{"formula": "SnInIrCa", "sg": "Amm2", "xc": "r2SCAN meta-GGA", "imaginary dielectric function ε_2 (interband only) at 0.5 eV": 51, "imaginary dielectric function ε_2 (interband only) at 0.75 eV": 37, "imaginary dielectric function ε_2 (interband only) at 1 eV": 20, "imaginary dielectric function ε_2 (interband only) at 1.25 eV": 18, "imaginary dielectric function ε_2 (interband only) at 1.5 eV": 18, "imaginary dielectric function ε_2 (interband only) at 2 eV": 13}